First-principles data

1. RbNa4I5 (010) surface in C2/m, slab thickness = 6.9 Å: LDA (remark: doubtful: it includes the strain energy of another functional's geometry) specific surface energy 0.3 J m⁻²
2. Hf2AgZn2 in P4/mbm, neutral Ag vacancy, 30-atom cell: r2SCAN mean radial displacement of the defect's first coordination shell (positive outward) -0.079 angstrom, maximum host-atom displacement Δr_max 0.111 angstrom
3. InBi (indium monobismuthide) in P4/nmm, Re incorporated on the In sublattice (ReIn), 6.25% Re-doped: optPBE-vdW density of states within about 0.4 eV of the Fermi energy 0.473 states/eV per atom
4. Ca2Cu3 (10-10) surface in P-3m1, slab thickness = 10.6 Å: vdW-DF-cx electron work function 2.5 eV
5. TaC (tantalum monocarbide) in P63/mmc, neutral C vacancy (VC), periodic cell with 36 atoms: r2SCAN density of states within about 0.4 eV of the Fermi energy 0.413 states/eV per atom
6. PtGe2 (platinum digermanide), thin (110)-oriented layer, ~11 Å thick, outermost Pt replaced by Ir: rev-vdW-DF2 density of states within about 0.2 eV of the Fermi energy 0.458 states/eV per atom
7. MgPd7As2Te2 in I4/mmm, P incorporated on the As sublattice (PAs), 1 out of 4: HSE06 density of states within about 0.4 eV of the Fermi energy 0.319 states/eV per atom
8. Zr2TiSnO8 in C222: PBEsol (remark: doubtful) directionally averaged hole effective mass (harmonic mean) 6.505 m₀
9. SnPb3GeSi in Cm: r2SCAN average distance between Ge and its 4 nearest neighbours 2.669 angstrom, average distance between Pb and its 4 nearest neighbours 2.873 angstrom
10. TaW2MoP4 in P-6m2: r²SCAN+SOC density of states within about 0.4 eV of the Fermi energy 0.387 states/eV per atom
11. Mg2CdZnO4 in P4/mmm, neutral O vacancy (VO) (next to 4 Cd and 2 Zn), supercell size: 32 atoms, reference: pure elements: PBEsol defect formation energy 2.8 eV
12. BaMgGe in P213, neutral Ba vacancy, 24-atom cell: HSE06 computed largest eigenvalue gap in the neighborhood of the Fermi level 0.760 eV, computed E_gap (HOMO-LUMO) 0.000 eV